ZrPd3 (I4/mmm) / HSE06 hybrid DFT / bulk modulus B0 180 GPa